Calculated properties

MS1 predicts that HfV2WN2 [P4mm] has a DOS within ~0.2 eV of E<sub>F</sub> of 0.534 states/eV per atom.

r²SCAN predicts that the (10-10) surface plane of hexagonal MgAl<sub>2</sub>B<sub>6</sub> (magnesium aluminum boride) [P6/mmm] (13.6 Å thick layer) has a DOS within ~0.2 eV of E<sub>F</sub> of 0.147 states/eV per atom.

vdW-DF-cx gives the (001) surface plane of tetragonal CaMg<sub>4</sub>Au<sub>2</sub> intermetallic [P4<sub>2</sub>/mnm] (6.7 Å thick layer) (remark: doubtful) a DOS within ~0.2 eV of E<sub>F</sub> of 0.514 states/eV per atom.

HSE03+SOC gives tetragonal Sc<sub>3</sub>Ir<sub>2</sub>Cu intermetallic [P4/mmm] a DOS within ~0.2 eV of E<sub>F</sub> of 0.382 states/eV per atom.

DFT-LDA predicts that the (110) surface plane of tetragonal LaAuCuGa<sub>2</sub> intermetallic [P4/nmm] (8.7 Å thick layer) (remark: doubtful) has a DOS within ~0.2 eV of E<sub>F</sub> of 0.550 states/eV per atom.

OFR2 gives tetragonal ZrTiPd intermetallic [P4/mmm] a DOS within ~0.2 eV of E<sub>F</sub> of 0.739 states/eV per atom.

r²SCAN gives the (101) surface of Y2Sb [P4/nmm] (11.7 Å film) a DOS within ~0.2 eV of E<sub>F</sub> of 1.166 states/eV per atom.

DFT-LDA predicts that the (110) surface plane of cubic V<sub>2</sub>WFe intermetallic [Fm-3m] (10.4 Å thick layer) has a DOS within ~0.2 eV of E<sub>F</sub> of 0.959 states/eV per atom, a spin polarisation in the vicinity of the Fermi level of -5.12 % and a max. atomic spin moment m<sub>s</sub> of 1.257 μ_B.

r²SCAN predicts that the (110) surface plane of orthorhombic IrCuAl<sub>2</sub> intermetallic [Cmme] (6.4 Å thick layer) has a DOS within ~0.2 eV of E<sub>F</sub> of 0.458 states/eV per atom.

r²SCAN predicts that the tetragonal ordered SrMg<sub>0.8</sub>Zn<sub>0.2</sub>(101) surface [P4/mmm] (11.9 Å thick layer) has a DOS within ~0.2 eV of E<sub>F</sub> of 0.927 states/eV per atom.

r2SCAN+SOC gives the (100) surface of AuCu3In [Imma] (8.2 Å film) a DOS within ~0.2 eV of E<sub>F</sub> of 0.316 states/eV per atom.

GGA-PBEsol predicts that monoclinic NbW<sub>4</sub> intermetallic [C2/m] has a DOS within ~0.2 eV of E<sub>F</sub> of 0.398 states/eV per atom.

GGA-PBEsol predicts that the (11-20) surface of Ti2Ni3Si4 [P-3m1] (5.7 Å film) has a DOS within ~0.2 eV of E<sub>F</sub> of 0.645 states/eV per atom.

N12 gives CaScBi2 [R-3m] a DOS within ~0.2 eV of E<sub>F</sub> of 0.524 states/eV per atom and an average Fermi velocity of 4.344 10⁵ m/s.

SOGGA predicts that rhombohedral Rh<sub>3</sub>Sn<sub>4</sub> intermetallic [R-3m] has a DOS within ~0.2 eV of E<sub>F</sub> of 0.447 states/eV per atom.

HSE predicts that rhombohedral IrCo<sub>2</sub>AgAl<sub>4</sub> intermetallic [R-3m] has a DOS within ~0.2 eV of E<sub>F</sub> of 0.514 states/eV per atom.

r²SCAN gives the (100) surface plane of tetragonal Ta<sub>2</sub>NbMo<sub>5</sub> intermetallic [I4/mmm] (11.2 Å thick layer) a DOS within ~0.2 eV of E<sub>F</sub> of 0.704 states/eV per atom.

r2SCAN+SOC predicts that the (010) surface of Hf3Zr6N [Cmc21] (8.4 Å film) has a DOS within ~0.2 eV of E<sub>F</sub> of 1.001 states/eV per atom.

GGA-PBEsol gives the (110) surface plane of orthorhombic Ca<sub>2</sub>Zn<sub>3</sub>Ge (calcium zinc germanide) [Pmc2<sub>1</sub>] (11.4 Å thick layer) a DOS within ~0.2 eV of E<sub>F</sub> of 0.470 states/eV per atom.

DFT-LDA predicts that a thin (001)-oriented layer of Ta<sub>10</sub>Nb intermetallic (around 7 Å thick, {510} surface in the parent cubic setting) has a DOS within ~0.2 eV of E<sub>F</sub> of 1.016 states/eV per atom.

HSE06+D3(BJ) gives a freestanding sheet of monoclinic TaSn<sub>2</sub>PtSe<sub>8</sub> (tantalum tin platinum selenide) [Pm] (2-layer-thick film) a DOS within ~0.2 eV of E<sub>F</sub> of 0.174 states/eV per atom.

vdW-DF3-opt1 gives the (001) surface plane of monoclinic Ca<sub>4</sub>IrCu intermetallic [C2/c] (8.0 Å thick layer) a DOS within ~0.2 eV of E<sub>F</sub> of 0.763 states/eV per atom.

GGA-PBEsol predicts that MgAu4Zn2Al [R-3m] has a DOS within ~0.2 eV of E<sub>F</sub> of 0.251 states/eV per atom.

r²SCAN predicts that a (110) film of GaO (about 9 Å thick, with Al for the outermost Ga) (remark: doubtful: a missing or small moment may come from starting with too little spin, or none) has a DOS within ~0.2 eV of E<sub>F</sub> of 0.517 states/eV per atom.

WC gives the (101) surface plane of tetragonal Nb<sub>4</sub>CoAs (niobium cobalt arsenide) [P4/mcc] (7.8 Å thick layer) a DOS within ~0.2 eV of E<sub>F</sub> of 0.946 states/eV per atom.

HSE predicts that the (010) surface plane of monoclinic Sc<sub>2</sub>AgGa<sub>2</sub> intermetallic [C2/m] (4.2 Å thick layer) has a DOS within ~0.2 eV of E<sub>F</sub> of 0.601 states/eV per atom.

r²SCAN predicts that tetragonal Mn<sub>2</sub>Pd<sub>3</sub> intermetallic [I4/mmm] (remark: not the ground state) has a DOS within ~0.2 eV of E<sub>F</sub> of 0.349 states/eV per atom, a spin polarisation in the vicinity of the Fermi level of -33.80 % and a max. atomic spin moment m<sub>s</sub> of 4.217 μ_B. When Mn2Pd3 (phase not stated) is measured, the ordered moment is 4.3 μB (for Mn, neutron diffraction).

HISS gives the (001) surface of LaZrCu [Cmcm] (12.3 Å film) a DOS within ~0.2 eV of E<sub>F</sub> of 0.852 states/eV per atom.

HSE predicts that the (100) surface plane of tetragonal V<sub>2</sub>Sn intermetallic [I4/mmm] (8.1 Å thick layer) has a DOS within ~0.2 eV of E<sub>F</sub> of 0.526 states/eV per atom.

DFT-LDA predicts that the orthorhombic dinickel boride(001) surface [Pnma] (6.2 Å thick layer) has a DOS within ~0.2 eV of E<sub>F</sub> of 0.551 states/eV per atom.

HSE gives a thin (100)-oriented layer of Rh<sub>4</sub>Ni<sub>5</sub> intermetallic (slab thickness ca. 8 Å, Miller indices {110} in the underlying cubic lattice, Pt substitution at the outermost Ni positions) a DOS within ~0.2 eV of E<sub>F</sub> of 0.409 states/eV per atom, a spin polarisation in the vicinity of the Fermi level of -45.47 % and a max. atomic spin moment m<sub>s</sub> of 1.328 μ_B.

r²SCAN predicts that the (100) surface plane of monoclinic Ca<sub>2</sub>Au<sub>2</sub>Al intermetallic [C2/c] (4.9 Å thick layer) (remark: doubtful) has a DOS within ~0.2 eV of E<sub>F</sub> of 0.619 states/eV per atom.